Calculated properties

Formula; Space group; System; Theory; Remark; Result; experiment
TaNb2W3; P1; -; DFT (r2SCAN); -; "density of states within about 0.4 eV of the Fermi level 0.685 states/eV per atom; energy relative to the Amm2 order -3.913 meV/atom"; -
TaIrSi (tantalum iridium silicide); Pnma; -; DFT (r2SCAN); -; density of states within about 0.4 eV of the Fermi level 0.264 states/eV per atom; -
CaPdCoP2 (calcium palladium cobalt phosphide); I-4m2; -; optB86b-vdW; -; "density of states within about 0.4 eV of the Fermi level 0.561 states/eV per atom; largest spin moment on one atom 1.025 μB"; -
Co3N4; Fd-3m; -; WC; -; density of states within about 0.4 eV of the Fermi level 0.787 states/eV per atom; -
NbW3Se8 (niobium tungsten selenide); P-6m2; -; DFT (r2SCAN); -; density of states within about 0.4 eV of the Fermi level 0.206 states/eV per atom; -
Al2Co; P4/mmm; -; DFT-LDA; -; "density of states within about 0.4 eV of the Fermi level 0.433 states/eV per atom; shear modulus (Hill average) 85.26 GPa; Young's modulus (Hill average) 212.8 GPa; highest zone-centre vibration of the computed cell 432.8 cm⁻¹; Poisson's ratio (Hill average) 0.248; longitudinal speed of sound in a polycrystal 7.596 km/s"; -
Ta3WMo4N4 (tantalum tungsten molybdenum nitride); P4mm; +0.75% biaxial strain in the (001) plane; DFT (PBE); -; density of states within about 0.4 eV of the Fermi level 0.326 states/eV per atom; -
intermetallic ReMn2Cu3Al6; C2/m; +4.5% uniaxial strain along [001]; DFT-LDA; -; "density of states within about 0.4 eV of the Fermi level 0.528 states/eV per atom; spin polarisation near the Fermi level -17.85 %; largest spin moment on one atom 2.402 μB"; -
In5Bi3; I4/mcm; -; DFT (r2SCAN); -; density of states within about 0.4 eV of the Fermi level 0.473 states/eV per atom; -
MnPd2Sb (manganese palladium antimonide); P4/mmm; no spin; PW91; doubtful; density of states within about 0.4 eV of the Fermi level 1.479 states/eV per atom; -
Ti4Co7Ge3Si3; R3m; at 2 GPa; DFT (PBEsol); -; density of states within about 0.4 eV of the Fermi level 0.741 states/eV per atom; -
Ti3PtSi4 (titanium platinum silicide); P21/m; -; DFT (PBE); -; density of states within about 0.4 eV of the Fermi level 0.520 states/eV per atom; -
WGe2SiO8; Imm2; at 4 GPa; rSCAN; -; density of states within about 0.4 eV of the Fermi level 0.168 states/eV per atom; -
intermetallic Au2CuSn3; P63/mmc; -; DFT (PBE); -; density of states within about 0.4 eV of the Fermi level 0.339 states/eV per atom; -
Ni4SiGe3; Pmn21; +3% uniaxial strain along [001]; vdW-DF-cx; -; density of states within about 0.4 eV of the Fermi level 0.308 states/eV per atom; -
Re2MoO9 (rhenium molybdenum oxide); Cmmm; -; r2SCAN+rVV10; doubtful; density of states within about 0.4 eV of the Fermi level 0.288 states/eV per atom; -
Ti4S7Te; Pm; +1% biaxial strain in the (001) plane; DFT-LDA; doubtful; density of states within about 0.4 eV of the Fermi level 0.510 states/eV per atom; -
Ti3VO8 (titanium vanadium oxide); P-4m2; -; DFT (PBEsol); doubtful: the average over energy may be far from the value at the Fermi level itself, and can even change the other way; "density of states within about 0.4 eV of the Fermi level 0.241 states/eV per atom; spin polarisation near the Fermi level 88.00 %"; -
HfWSn2O8 (hafnium tungsten tin oxide); Pmmm; on the lattice of HfWTi2O8; DFT (PBEsol); -; density of states within about 0.4 eV of the Fermi level 0.301 states/eV per atom; -
intermetallic Ti3NbCo8; R3m; -; DFT (PBE); -; density of states within about 0.4 eV of the Fermi level 1.427 states/eV per atom; -
Mn2AgAl; P4/mmm; spins ferromagnetic; DFT-LDA; -; "density of states within about 0.4 eV of the Fermi level 0.869 states/eV per atom; spin polarisation near the Fermi level -26.12 %; largest spin moment on one atom 2.551 μB"; -
NbW2MoS8 (niobium tungsten molybdenum sulfide); Pmm2; +1% biaxial strain in the (010) plane; r2SCAN+D3(BJ); -; "density of states within about 0.4 eV of the Fermi level 0.218 states/eV per atom; energy relative to the unstrained cell 2.932 meV/atom; mean in-plane stress, positive in tension 2.772 GPa"; -
CaFe2O4 (calcium iron oxide); Cmcm; +2% uniaxial strain along [001]; DFT (PBEsol); -; "density of states within about 0.4 eV of the Fermi level 0.671 states/eV per atom; spin polarisation near the Fermi level -30.98 %; largest spin moment on one atom 3.211 μB; energy relative to the unstrained cell 2.023 meV/atom; uniaxial stress, positive in tension 3.859 GPa"; unstrained CaFe2O4 (Pnma): ordered moment 4 μB (for Fe, 4.2 K)
NaLiMn4S8 (sodium lithium manganese sulfide); F-43m; at 5 GPa; DFT (PBEsol); doubtful; "density of states within about 0.4 eV of the Fermi level 0.452 states/eV per atom; spin polarisation near the Fermi level -89.41 %"; -
CrN (chromium nitride); I4/mmm; -; PW91; -; "density of states within about 0.4 eV of the Fermi level 0.567 states/eV per atom; largest spin moment on one atom 1.986 μB"; CrN (orthorhombic, Pnma): ordered moment 2.4 μB (for Cr)
W2TiVO8; Cm; -; DFT-LDA; -; density of states within about 0.4 eV of the Fermi level 0.318 states/eV per atom; -
intermetallic La2Zn17; R-3m; +2.25% uniaxial strain along [1-100], other dimensions held; DFT (r2SCAN); -; density of states within about 0.4 eV of the Fermi level 0.254 states/eV per atom; -
Ta3CN2; Imm2; Imm2 order with 50% unlike pairs; DFT (PBEsol); -; density of states within about 0.4 eV of the Fermi level 0.394 states/eV per atom; -
Sn3C2Ge; P63mc; -; rSCAN; -; density of states within about 0.4 eV of the Fermi level 0.158 states/eV per atom; -
TiAlO3 (titanium aluminum oxide); R3c; -; DFT (r2SCAN); -; "density of states within about 0.4 eV of the Fermi level 0.480 states/eV per atom; spin polarisation near the Fermi level 99.87 %; largest spin moment on one atom 0.902 μB"; -
C14 Mn2Zr; P63/mmc; spins alternating (11-20) planes; DFT-LDA; -; "density of states within about 0.4 eV of the Fermi level 1.382 states/eV per atom; largest spin moment on one atom 0.001 μB"; -
intermetallic CaMg14Nb; P-6m2; -; DFT (r2SCAN); -; density of states within about 0.4 eV of the Fermi level 0.562 states/eV per atom; -